{"compound": "a-InGaO (In:Ga = 1:2)", "system": "O atom (bonded to 1 In and 2 Ga at 1.84 to 2.14 Å), no defects, quench #6", "method": "LAK on r2SCAN geometries", "remark": "such values missed their lab check; a learned potential made the glass", "nuclear quadrupole coupling constant C_Q of ¹⁷O [MHz]": 6.33}
{"compound": "cubic diamond (C)", "system": "Bᵢ defect, N↑ − N↓ equivalent to 0 μB at q = +1 and 1 μB at q = 0, higher-lying local minimum at q = +1", "method": "DD-r2SCAN", "offset ΔQ of the potential energy curve minima for charge states +1 and 0 [amu^½ Å]": 0.37, "maximum atomic displacement between charge states +1 and 0 [Å]": 0.04}
{"compound": "gaseous InMeI", "system": "name: iodo(methyl)indium", "method": "G0W0@ωB97X-D3(BJ)//ωB97X-D3(BJ)", "remark": "not checked against measurements", "E_B of occupied level 1 (numbered from the HOMO, degenerate levels grouped) [eV]": 7.7, "E_B of occupied level 2 (numbered from the HOMO, degenerate levels grouped) [eV]": 9.4, "E_B of occupied level 3 (numbered from the HOMO, degenerate levels grouped) [eV]": 9.5, "E_B of occupied level 4 (numbered from the HOMO, degenerate levels grouped) [eV]": 9.7, "E_B of occupied level 5 (numbered from the HOMO, degenerate levels grouped) [eV]": 10.4, "E_B of occupied level 6 (numbered from the HOMO, degenerate levels grouped) [eV]": 12.6}
{"compound": "a free-standing (010) film of 6 cation layers cut from polar orthorhombic (Pca21) HfO2", "system": "polar axis c, with 2 NH3 taken up on each face per 26 Å² cell", "method": "one-shot HSE06 on r2SCAN+rVV10 orbitals and geometries", "remark": "not checked against measurements; the bare film is only metastable", "energy of adsorption on the initially bare film, per NH₃ (negative when energetically favoured) [eV]": -1.080}
{"compound": "CH₂OH/Ru(0001) (methylcyclopentadienyl precoverage 1.9 nm⁻²)", "system": "slab area 1.59 × 10⁻¹⁴ cm² per cell", "method": "rev-vdW-DF2", "remark": "this method missed its lab check on clean surfaces", "ΔE_f (vs. CH₄(g), H₂O(g), H₂(g)) [eV]": 0.88}
{"compound": "wurtzite AlN", "space_group": "P6₃mc, No. 186", "system": "Be_Al-Li_Al, charge -1, spin 1, about C1 symmetry, nucleus: Al with 4 N at 1.88 to 1.89 Å, 1.89 Å from the atom with the most spin", "method": "hybrid DFT (HSE06)", "remark": "the isotropic part lacks core polarization", "isotropic hyperfine parameter a for ²⁷Al [MHz]": -14.9, "b(²⁷Al) = (A_∥ − A_iso)/2 [MHz]": 0.61}
{"compound": "a-HfO₂-coated a-In₃GaZn₂O₈", "system": "O atom (bonded to 1 Ga at 1.85 Å and 2 Hf at 2.00 to 2.15 Å; 0.4 Å into the amorphous HfO2 from the interface) in a stack", "method": "PBEsol ΔSCF on HSE06 geometries", "remark": "atoms' shifts narrowly missed their lab check; one small model of the interface", "ΔE_B(O 1s) referenced to the average line position inside the a-HfO₂ layer [eV]": 0.61, "initial-state contribution to the O 1s core-level shift relative to the mean line inside the amorphous HfO₂ [eV]": 0.47, "O 1s binding-energy shift due to final-state effects (reference: average line inside the amorphous HfO₂ film) [eV]": 0.14}
{"compound": "Nb_Ti in Al₃Ti(110) (Al-terminated, site depth 1.3 Å)", "method": "rev-vdW-DF2", "height h of Nb above the top atoms of the bare surface [Å]": -1.28, "off-center displacement of Nb [Å]": 0.03, "shortest d(Nb–Al) [Å]": 2.71, "net charge on niobium (Bader partitioning) [e]": -0.27, "Δr_max (host atoms) [Å]": 0.03}